First-principles data

* Ru2NbIn (P4/mmm): r2SCAN+rVV10 ΔEf -0.33 eV per atom
* Mg3VS4 (I4/mmm): r2SCAN+rVV10 ΔEf -1.57 eV per atom
* CI2Zr2 (R-3m): r2SCAN+D4 ΔEf -1.06 eV per atom
* germanium telluride (P213), no spin: r²SCAN ΔEf 0.00 eV per atom [expt.: GeTe (R3m): formation enthalpy = -7.8 kcal/mol (298 K)]